DFT results

Task: estimate the r²SCAN+rVV10 with HSE06 band edges result for CaF2-type NiSi$_{2}$(111)/hexagonal ZnO(0001)A (remark: this method failed a lab check: a barrier's change between two metals on one substrate).
Answer: n-type Schottky barrier height -0.237 eV and p-type Schottky barrier height 2.76 eV

Task: estimate the r²SCAN+rVV10 result for a face-centered cubic Pb(110)/rhombohedral InF$_{3}$(0001) junction (remark: this method failed a lab check: work of separation).
Answer: ideal work of separation 0.578 J m⁻²

Q: What does r²SCAN+rVV10 give for an orthorhombic NaAlF$_{4}$(010)/orthorhombic MoO$_{3}$(100) junction?
A: The ideal work of separation is 0.227 J m⁻², the closest atomic contact across the interface is 2.42 angstrom and the interfacial dipole is 0.129 eV.

Q: What does a dielectric-dependent hybrid with spin–orbit coupling give for the interface of SrGeO$_{3}$ with PbSn$_{0.25}$Ti$_{0.75}$O$_{3}$ grown on SrTiO$_{3}$(001)?
A: The valence band offset E$_{v}$(SrGeO$_{3}$) − E$_{v}$(PbSn$_{0.25}$Ti$_{0.75}$O$_{3}$) is -0.934 eV, the calculated energy gap of SrGeO$_{3}$ is 2.21 eV and the calculated energy gap of PbSn$_{0.25}$Ti$_{0.75}$O$_{3}$ is 2.54 eV.

Q: What does r²SCAN+rVV10 with HSE06 band edges give for hexagonal BN(0001) on trigonal ZrS$_{2}$(0001)?
A: The valence band offset E$_{v}$(BN) − E$_{v}$(ZrS$_{2}$) is 0.243 eV and the conduction band offset E$_{c}$(BN) − E$_{c}$(ZrS$_{2}$) is 4.09 eV.

Task: estimate the r²SCAN+rVV10 result for Fm-3m LiF(100) on Fm-3m PbS(100).
Answer: ideal work of separation 0.302 J m⁻², closest atomic contact across the interface 2.85 angstrom and interfacial dipole -0.320 eV

Q: What does r²SCAN+rVV10 with HSE06 band edges give for cubic AlAs(110) on cubic Ge(110)?
A: The valence band offset E$_{v}$(AlAs) − E$_{v}$(Ge) is -1.29 eV and the conduction band offset E$_{c}$(AlAs) − E$_{c}$(Ge) is 0.0192 eV.
Experiment gives the interface of Ge with AlAs a valence band offset of 0.93 eV (Ge's edge is the higher, 300 K) and a conduction band offset of 0.55 eV (AlAs's edge is the higher, 300 K).

Task: estimate the r²SCAN+rVV10 result for F-43m ZnSe(100) on I-4 Cu2ZnSnSe4(100).
Answer: ideal work of separation 1.71 J m⁻², closest atomic contact across the interface 2.38 angstrom and interfacial dipole 0.593 eV

Task: estimate the r²SCAN+rVV10 result for a rhombohedral NaYS$_{2}$(0001)/rhombohedral RbLuSe$_{2}$(0001) junction.
Answer: ideal work of separation 1.07 J m⁻², closest atomic contact across the interface 3.18 angstrom and interfacial dipole 1.58 eV

Task: estimate the r²SCAN result for Lu2Mo4Ga3C3 (Cmcm).
Answer: E$_{f}$ -0.45 eV per atom

Q: What does r²SCAN+rVV10 give for a TaN(100) contact to monolayer HfSe$_{2}$?
A: The energy per unit area to separate the interface into unrelaxed slabs is 1.47 J m⁻², the interfacial spacing is 2.69 angstrom, the WF of the contact is 3.13 eV and the E$_{vac}$(with sheet) − E$_{vac}$(without sheet) is 1.64 eV.

Task: estimate the r²SCAN+rVV10 result for a tetragonal Bi$_{2}$O$_{2}$Se(101)/orthorhombic Bi$_{2}$O$_{2}$S(011) junction.
Answer: ideal work of separation 1.33 J m⁻², closest atomic contact across the interface 2.31 angstrom and interfacial dipole 0.0607 eV

Task: estimate the r²SCAN+rVV10 with HSE06 band edges result for body-centered cubic Mo(110)/tetragonal ScPO$_{4}$(100), coincidence cell 2 (remark: this method failed a lab check: a barrier's change between two metals on one substrate).
Answer: n-type Schottky barrier height 1.88 eV and p-type Schottky barrier height 4.83 eV

Task: estimate the r²SCAN+rVV10 with HSE06 band edges result for a HfS$_{2}$/phosphorene van der Waals heterostructure (remark: this method failed a lab check: barrier for holes).
Answer: valence band offset E$_{v}$(phosphorene) − E$_{v}$(HfS$_{2}$) 1.40 eV

Q: What does r²SCAN+rVV10 give for a WC-type ZrTe(10$\bar{1}$1)/cubic CaO(100) junction, coincidence cell 2 (remark: this method failed a lab check: work of separation)?
A: The ideal work of separation is 1.03 J m⁻².

Task: estimate the r²SCAN+rVV10 result for Fm-3m Al(110) on I4/mmm SnF4(001), fit 2 (remark: this method failed a lab check: work of separation).
Answer: ideal work of separation 2.03 J m⁻²

Q: What does r²SCAN+rVV10 give for a cubic Ca(111)/body-centered cubic Mo(111) junction?
A: The ideal work of separation is 2.27 J m⁻², the closest atomic contact across the interface is 2.84 angstrom and the ΔΦ (Ca relative to Mo) is -0.793 eV.

Task: estimate the r²SCAN+rVV10 result for a hexagonal TaB$_{2}$(0001)/4H SiC(0001)A junction.
Answer: closest atomic contact across the interface 2.29 angstrom and interfacial dipole 1.24 eV

Q: What does r²SCAN+rVV10 with HSE06 band edges give for tetragonal BiOF(001) on tetragonal BiOCl(001)?
A: The valence band offset E$_{v}$(BiOF) − E$_{v}$(BiOCl) is 0.462 eV and the conduction band offset E$_{c}$(BiOF) − E$_{c}$(BiOCl) is 1.30 eV.

Task: estimate the r²SCAN+rVV10 with HSE06 band edges result for hexagonal PbI$_{2}$(0001) [4H polytype] on trigonal BeF$_{2}$(10$\bar{1}$1).
Answer: valence band offset E$_{v}$(PbI$_{2}$) − E$_{v}$(BeF$_{2}$) 5.89 eV and conduction band offset E$_{c}$(PbI$_{2}$) − E$_{c}$(BeF$_{2}$) -2.98 eV

Q: What does r²SCAN+rVV10 with HSE06 band edges give for tetragonal La$_{2}$O$_{2}$Te(102) on tetragonal PbTiO$_{3}$(100)?
A: The valence band offset E$_{v}$(La$_{2}$O$_{2}$Te) − E$_{v}$(PbTiO$_{3}$) is 1.65 eV and the conduction band offset E$_{c}$(La$_{2}$O$_{2}$Te) − E$_{c}$(PbTiO$_{3}$) is 1.41 eV.

Q: What does r²SCAN+rVV10 give for a face-centered cubic Pt(100)/monoclinic Ga$_{2}$O$_{3}$(100) junction, coincidence cell 2 (remark: this method failed a lab check: work of separation)?
A: The ideal work of separation is 1.00 J m⁻².

Task: estimate the r²SCAN result for Lu2Nb4Ga3C3 (Cmcm).
Answer: density 8.62 g/cc, energy relative to competing phases -3 meV per atom, energy of cohesion 6.16 eV per atom and N(E$_{F}$) 0.53 per eV per atom

Q: What does HSE06 with r²SCAN's spin-orbit shift give for a TeO$_{2}$/In2Se3-oct van der Waals heterostructure?
A: The calculated energy gap of In$_{2}$Se$_{3}$-oct is 1.50 eV and the calculated energy gap of TeO$_{2}$ is 3.67 eV.

Q: What does r²SCAN+rVV10 give for an orthorhombic SrHfO$_{3}$(010)/monoclinic Al$_{2}$O$_{3}$(100) junction?
A: The ideal work of separation is 2.13 J m⁻², the closest atomic contact across the interface is 1.92 angstrom and the interfacial dipole is -1.07 eV.

Task: estimate the r²SCAN+rVV10 result for I4/m Nb5Se4(110) on F-43m BeSe(110).
Answer: closest atomic contact across the interface 2.56 angstrom and interfacial dipole -0.286 eV

Task: estimate the r²SCAN+rVV10 with HSE06 band edges result for a WSSe/ZrS$_{2}$ van der Waals heterostructure.
Answer: conduction band offset E$_{c}$(WSSe) − E$_{c}$(ZrS$_{2}$) 1.63 eV

Task: estimate the r²SCAN+rVV10 result for a tetragonal TiAl(110)/cubic ZnSe(100) junction (remark: this method failed a lab check: work of separation).
Answer: ideal work of separation 1.72 J m⁻²

Q: What does r²SCAN give for intermetallic Ta$_{3}$Ru (P4/mmm)?
A: The bulk modulus B$_{0}$ is 241 GPa.

Q: What does r²SCAN+rVV10 give for a bct In(110)/4H SiC(10$\bar{1}$0) junction, coincidence cell 2?
A: The closest atomic contact across the interface is 2.24 angstrom and the interfacial dipole is -0.898 eV.

Q: What does r²SCAN+rVV10 give for Pb(001) deposited on Ta$_{2}$C(0001)?
A: The ideal work of separation is 2.49 J m⁻², the adhesion work (no more than twice the surface energy of the metal) is 0.933 J m⁻², the Young's contact angle is 0 deg and the interfacial separation is 2.47 angstrom.

Q: What does r²SCAN+rVV10 give for two-layer LuAgP$_{2}$Se$_{6}$ (remark: this method failed a lab check: work of separation)?
A: The W$_{sep}$ is 0.255 J m⁻².